First-principles data

Task: estimate the one-shot HSE06 on r2SCAN+rVV10 orbitals and geometries result for free-standing α-Al2O3 in the corundum structure (R-3c, (11-20) slab, thickness = 6 cation layers) (indexed on a 4.8 × 4.8 × 13.0 Å cell, with 1 × (O replaced by 2 F) on each face per 36 Å² cell) (remark: not checked against measurements).
Answer: surface energy σ (mean of both faces, relative to the crystal and free HF and H2O at 0 K) 0.8 J m-2, energy relative to the bulk α (corundum, R-3c) phase and free HF and H2O at 0 K 140.1 meV per cation, ΔE_rxn per O exchanged for 2 F (clean-slab reference, HF consumed, H2O formed, negative if favored) -3.036 eV and Δ(E_vac − E_VBM) relative to the bare film (bulk VBM, mean of the two faces) -0.23 eV